Computed values

With r2SCAN meta-GGA, we obtain for GaAuTi2 in #25 (remark: the magnetic order is undecided) a net magnetic moment μ of 0.00 μB per atom.
With r²SCAN+rVV10, we obtain for In2GeTe4 in #82 a net magnetic moment μ of 0.00 μB per atom.